## NiAl [Pm-3m], randomly placed Ta atoms on Al sites, 2.8 per 100 lattice sites, or 6% of the Al sites, begun with parallel moments
GGA-PBEsol results
density of states at the Fermi level: 0.40 states/(eV atom)

## Al2 Pt1 [No. 225], unsupported Ø 1.15 nm nanowire with [100] axial orientation, made, 36 atoms per repeat, as Al24Pt12
PBEsol + non-self-consistent spin-orbit coupling on rescaled r2SCAN geometries results
remark: partly reconstructed from the ideal cut
density of states at the Fermi level: 0.346 states/(eV atom)

## Mo [Im-3m], randomly placed Rh atoms on Mo sites, 3.0 per 100 lattice sites
GGA-PBEsol results
density of states at the Fermi level: 0.68 states/(eV atom)

## Ta [No. 229], randomly distributed Sb_Ta substitutional defects, 3.0 per 100 lattice sites
GGA-PBEsol results
density of states at the Fermi level: 1.2 states/(eV atom)

## Al3Hf [I4/mmm], free-standing 0.81 nm diameter [100] nanowire, D022 structure, 12 atoms per repeat, as Al9Hf3
PBEsol + non-self-consistent spin-orbit coupling on rescaled r2SCAN geometries results
remark: functionals differ widely on its moments
density of states at the Fermi level: 0.701 states/(eV atom)

## Al3 Zr4 [No. 191], randomly distributed Zr_Al substitutional defects, 6.2 per 100 lattice sites, or 14% of the Al sites
GGA-PBEsol results
density of states at the Fermi level: 0.79 states/(eV atom)

## Al3 Pt2 [No. 164], self-supporting film (orientation (0001), thickness 3.11 nm), 30 atomic layers, both faces Al-terminated and cut 0.97 Å above the next Pt layer
r²SCAN results
density of states at the Fermi level: 0.179 states/(eV atom)

## MoP [P-6m2], free-standing 3.02 nm thick (0001) film, 19 atomic layers, both faces Mo-terminated, with 5.5 O atoms/nm² adsorbed in an ordered layer on the top face
PBEsol on rescaled r2SCAN geometries results
DOS at EF per conductor atom: 0.490 states/(eV atom)

## Pd1 Si1 [No. 62], self-supporting film (orientation (001), thickness 1.84 nm), 24 atomic layers, both faces Si-terminated and cut 0.73 Å above the next Pd layer
r²SCAN results
density of states at the Fermi level: 0.312 states/(eV atom)

## Os1 Si1 [No. 221], unsupported Ø 0.81 nm nanowire with [100] axial orientation, made, 12 atoms per repeat, as Os6Si6
PBEsol + non-self-consistent spin-orbit coupling on rescaled r2SCAN geometries results
remark: functionals differ widely on its moments; its moments gain little, and may vanish with more k-points
density of states at the Fermi level: 0.595 states/(eV atom)

## Si2 V1 [No. 180], random distribution of silicon vacancies, 12.2 per 100 lattice sites, or 18% of the Si sites, begun with parallel moments
GGA-PBEsol results
remark: the lattice partly rebuilt itself on relaxing; a cell changed shape, which a film might not allow
density of states at the Fermi level: 0.61 states/(eV atom)

## Co [P63/mmc], randomly placed interstitial O atoms, 3.1 per 100 lattice sites, begun with parallel moments
r2SCAN on PBEsol geometries results
remark: this functional tends to overestimate metals' moments
density of states at the Fermi level: 0.74 states/(eV atom)

## Re [P63/mmc], free-standing 2.9 nm thick (0001) film, 13 atomic layers
PBEsol + non-self-consistent spin-orbit coupling on rescaled r2SCAN geometries results
remark: a lower magnetic state may have been missed
density of states at the Fermi level: 0.670 states/(eV atom)

## Si2 Ti1 [No. 63], self-supporting film (orientation (010), thickness 4.96 nm), 36 atomic layers, both faces Si-terminated and cut 1.99 Å above the next Ti layer
r²SCAN results
density of states at the Fermi level: 0.297 states/(eV atom)

## Co1 Si2 [No. 225], randomly distributed Cu_Co substitutional defects, 12.1 per 100 lattice sites, or 36% of the Co sites
r2SCAN on PBEsol geometries results
density of states at the Fermi level: 0.21 states/(eV atom)

## Rh [Fm-3m], randomly placed As atoms on Rh sites, 12.0 per 100 lattice sites
r2SCAN on PBEsol geometries results
density of states at the Fermi level: 1.1 states/(eV atom)

## Cu [No. 225], randomly distributed Ar_Cu substitutional defects, 5.8 per 100 lattice sites
r2SCAN on PBEsol geometries results
remark: the lattice partly rebuilt itself on relaxing; a cell changed shape, which a film might not allow
density of states at the Fermi level: 0.28 states/(eV atom)

## Al1 Ru1 [No. 221], randomly distributed Ta_Al substitutional defects, 11.8 per 100 lattice sites, or 24% of the Al sites
GGA-PBEsol results
density of states at the Fermi level: 0.55 states/(eV atom)

## amorphous Ru35Zr65, melt-quenched
r2SCAN on PBEsol geometries results
remark: not fully relaxed; a learned potential made the glass
density of states at the Fermi level: 0.85 states/(eV atom)

## Ni1 Si1 [No. 62], randomly distributed Co_Ni substitutional defects, 12.0 per 100 lattice sites, or 24% of the Ni sites
LDA on PBEsol geometries results
density of states at the Fermi level: 0.28 states/(eV atom)

## Pd2Al3 [P-3m1], free-standing 1.9 nm thick (10-10) film, 16 atomic layers, both faces Al-terminated
RPBE on rescaled r2SCAN geometries results
density of states at the Fermi level: 0.244 states/(eV atom)

## Co1 Si1 [No. 198], self-supporting film (orientation (110), thickness 0.62 nm), 12 atomic layers, both faces Si-terminated and cut 0.58 Å above the next Co/Si layer, with 3.7 F atoms/nm² adsorbed in an ordered layer on the top face
PBEsol on rescaled r2SCAN geometries results
remark: functionals differ widely on its moments
DOS at EF per conductor atom: 0.626 states/(eV atom)

## As1 Nb1 [No. 109], self-supporting film (orientation (100), thickness 0.69 nm), 4 atomic layers, with 2.4 Cl atoms/nm² adsorbed in an ordered layer on the top face
PBEsol on rescaled r2SCAN geometries results
remark: a slightly lower magnetic state may exist
DOS at EF per conductor atom: 0.734 states/(eV atom)

## P1 Ta1 [No. 109], self-supporting film (orientation (001), thickness 0.57 nm), 4 atomic layers, unlike faces with the top one Ta-terminated, with 9 F atoms/nm² adsorbed in an ordered layer on the top face
r²SCAN results
DOS at EF per conductor atom: 0.516 states/(eV atom)